crystal & symmetry & system & theory & net atomic charge from Bader analysis for one Zr atom 0.0 Å from the center of the defect [e] & net atomic charge from Bader analysis for one O atom 2.1 Å from the center of the defect [e] & avg. Bader charge (2 O sites, 2.2 Å from defect center) [e] & net Bader charge of one oxygen atom located 2.3 Å from the center of the defect, for the lower-valued of 2 kinds of site there [e] & Bader charge of one O atom 2.3 Å from the defect center (higher value of the 2 types at that distance) [e] & avg. Bader charge (2 O sites, 2.4 Å from defect center) [e] \\
\hline
monoclinic zirconium dioxide & P21/c, no. 14 & Zr interstitial, net charge 0 e & DFT-r2SCAN & 1.55 & -1.34 & -1.37 & -1.39 & -1.33 & -1.36 \\